Crystal; Space group; Method; Result
CoIrZnAl; F-43m; r2SCAN meta-GGA; "nearest neighbours (Co–Al) 2.55 Å; nearest neighbours (Co–Zn) 2.55 Å; nearest neighbours (Ir–Zn) 2.55 Å"
Pb2Cu3B4O11; P2/c; r2SCAN meta-GGA; "nearest neighbours (B–O) 1.36 Å; nearest neighbours (Cu–O) 1.89 Å; nearest neighbours (Pb–O) 2.38 Å"
K3Hg2ZnF9; P-3m1; r2SCAN meta-GGA; "nearest neighbours (Zn–F) 2.01 Å; nearest neighbours (Hg–F) 2.26 Å; nearest neighbours (K–F) 3.03 Å"
C5H4OS3; P2_1/c; r2SCAN+rVV10; "nearest neighbours (C–H) 1.09 Å; nearest neighbours (C–O) 1.21 Å; nearest neighbours (C–C) 1.35 Å; nearest neighbours (C–S) 1.72 Å"
Ra5TeS4; C2/m; r2SCAN+rVV10; "nearest neighbours (Ra–S) 3.27 Å; nearest neighbours (Ra–Te) 3.47 Å"
orthorhombic lithium selenoindate; -; r2SCAN+rVV10; "nearest neighbours (Li–Se) 2.53 Å; nearest neighbours (In–Se) 2.58 Å"
MnRhIrAl; F-43m; r2SCAN meta-GGA; "nearest neighbours (Mn–Ir) 2.61 Å; nearest neighbours (Mn–Rh) 2.61 Å; nearest neighbours (Rh–Al) 2.61 Å"
CuMn5Te8; F-43m; r2SCAN+rVV10; "nearest neighbours (Cu–Te) 2.56 Å; nearest neighbours (Mn–Te) 2.64 Å"
C23H22BrN3O3; P1; r2SCAN+rVV10; "nearest neighbours (H–N) 1.01 Å; nearest neighbours (C–H) 1.08 Å; nearest neighbours (C–O) 1.21 Å; nearest neighbours (C–N) 1.32 Å; nearest neighbours (C–C) 1.37 Å; nearest neighbours (N–N) 1.37 Å"
V17Mn3Si12; Amm2; r2SCAN meta-GGA; "nearest neighbours (Mn–Mn) 2.35 Å; nearest neighbours (Si–Si) 2.35 Å; nearest neighbours (V–Mn) 2.35 Å; nearest neighbours (Mn–Si) 2.42 Å; nearest neighbours (V–Si) 2.45 Å"
TlFeF3; Cmmm; r2SCAN+U; "nearest neighbours (Fe–F) 2.07 Å; nearest neighbours (Tl–F) 2.88 Å"
Ni3PtO; Pm-3m; r2SCAN meta-GGA; "nearest neighbours (Ni–O) 1.92 Å; nearest neighbours (Ni–Pt) 2.71 Å"
Rb3Ca2HgF9; P-3m1; r2SCAN meta-GGA; "nearest neighbours (Ca–F) 2.21 Å; nearest neighbours (Hg–F) 2.28 Å; nearest neighbours (Rb–F) 3.12 Å"
Zr3Cu4Al2; C2/m; r2SCAN meta-GGA; "nearest neighbours (Cu–Al) 2.44 Å; nearest neighbours (Zr–Cu) 2.68 Å"
CaCdCl4; P2/m; r2SCAN+rVV10; "nearest neighbours (Cd–Cl) 2.65 Å; nearest neighbours (Ca–Cl) 2.72 Å"
Y2MgIn; P4/mmm; r2SCAN meta-GGA; "nearest neighbours (Y–In) 3.27 Å; nearest neighbours (Y–Mg) 3.27 Å"